Computed values

- W2S3Se, sheet: PBEsol energy of formation -0.83 eV/atom
- BiCuOTe (No. 129), (100)-plane biaxial strain: -1%: r²SCAN (remark: doubtful: the gap is so narrow that the bands may be crossed or inverted) theoretical smallest direct gap 0.309 eV